Calculated properties

## single MoS₂ sheet, one impact of a neutral 25 eV F atom, normal incidence, aim line 1.44 Å off one topmost S and 1.89 Å off a second topmost S, 0 K
r2SCAN molecular dynamics results
remark: not checked against measurements; one trajectory, not a mean
kinetic energy of the transmitted F: 14.40 eV
share of its energy that the transmitted F keeps: 57.6 %
exit angle of the transmitted F (from the normal): 9 degrees
scattering angle of the transmitted F (from its incident direction): 9 degrees